Calculated properties

PET-OMat-S (machine-learned potential) gives rock salt SnSe (110) (6.4 Å thick) a surface energy of 0.46 J/m². DFT (PBEsol) gives TiWAgCu2 (110) [I4mm] (3.8 Å thick) a surface energy of 1.91 J/m². DFT (PBEsol) predicts that Ti3CN2 (10-10) [P-3m1] (5.2 Å thick) has a surface energy of 3.38 J/m². DFT (PBE) gives the (100) surface of ScTaRu2Si2 [Pmn21] (8.0 Å film) a surface energy of 2.37 J/m². DFT (PBEsol) predicts that a (100)-oriented surface of umangite (Cu3Se2) (6.2 Å thick) has a surface energy of 1.15 J/m². DFT (PBE) predicts that D022 ZrAl3 (100) [I4/mmm] (4.0 Å thick) has a surface energy of 1.70 J/m². PET-OMat-S (machine-learned potential) predicts that theta-Al2Cu (101) (7.6 Å thick) has a surface energy of 1.06 J/m². r2SCAN meta-GGA predicts that AlBN2 (11-20) [P3m1] (5.7 Å thick) has a surface energy of 0.75 J/m². CHGNet 0.3.0 (machine-learned potential) gives PdCoO2 delafossite (10-10) (5.8 Å thick) a surface energy of 0.91 J/m². DFT (PBE) predicts that WTiO4 (100) [I-4m2] (7.9 Å thick) has a surface energy of 0.79 J/m². rigid-ion Morse (force field) predicts that the (001) surface of θ-Al2O3 [C2/m] (21.9 Å film) has a surface energy of 2.47 J/m². As measured, Al2O3 (phase not stated) has a mean surface energy of 0.905 J/m² (face). r2SCAN meta-GGA predicts that a (100)-oriented surface of lautite (CuAsS) (22.3 Å thick) (remark: doubtful: it includes the strain energy of another functional's geometry) has a surface energy of 0.47 J/m². DFT (PBEsol) predicts that BiAs (100) [C2/m] (3.6 Å thick) has a surface energy of 0.28 J/m². ADP (force field) gives Cr (111) [Im-3m] (6.5 Å thick) a surface energy of 2.46 J/m². In experiments on Cr (bcc, Im-3m), the mean surface energy is 2.2 J/m². PBE+D3(BJ) gives the (001) surface of Na3PS4 [I-43m] (17.3 Å film) (remark: doubtful: it includes the strain energy of another functional's geometry) a surface energy of 0.49 J/m². DFT (PBEsol) predicts that Ni3In2Bi2 (110) [C2/m] (7.9 Å thick) (remark: doubtful: it includes the strain energy of another functional's geometry) has a surface energy of 1.00 J/m².